Computed values

[PET-OMat-S (machine-learned potential)] Zr8Ir5RhMn2 (Cm): modulus of rigidity (Hill average) = 37.44 GPa, VRH Young's modulus = 103.0 GPa, Voigt-Reuss-Hill Poisson ratio ν_VRH = 0.376, aggregate compressional wave velocity VP = 4.199 km s⁻¹, aggregate shear-wave velocity VS = 1.873 km s⁻¹, θD from elastic constants = 237.8 K
[DFT-r2SCAN] tantalum disulphide (TaS2) (Pa-3) (remark: doubtful: it includes the strain energy of another functional's geometry): total energy with respect to the P-6m2 structure = 428.9 meV per atom
[WC] SrAuO2 (C2/m), -1.5% uniaxial strain along [010], other dimensions held: electron band mass = 0.43 m_0
[DFT-HSE06] VInO3 (P6_3/mmc): computed band gap Eg = 2.5 eV